Calculations on Ca2CeO4 (Pbam) with HSE06, with a core hole and no reference yield a site-averaged oxygen 1s XPS binding energy by the HSE06 core-hole method of 526.05 eV.

Calculations on La2CCl (R-3m) with r²SCAN, for the best-conducting or the mean polarisation (remark: above a zero of ε1 at 1.47 eV that is too damped to count) yield an energy of the lowest-lying plasmon mode for the most conducting or the mean polarization of 11.34 eV.